First-principles data

PBE0@PBE predicts that an atomically thin sheet of tetragonal F4Pb (#139) (N = 3 layers) has an electron affinity of 7.92 eV.